Simulation summary

oxygen at an interstitial site near the junction of monoclinic-phase ZrO2(001) and amorphous SiO2, 3.6 Å into the monoclinic ZrO2 from interface 1, bonded to 1 O + 3 Zr at charge +2, bonded to 3 Zr at charge -2; HSE06 (remark: one site in one model; shallow levels aren't counted; includes a wider rearrangement of the stack; the defect moves or rebonds away from this site; its depth differs with its charge); stable charge q for EF at the VBM of monoclinic ZrO2 2 e; stable charge with the Fermi level at the CBM of monoclinic ZrO2 -2 e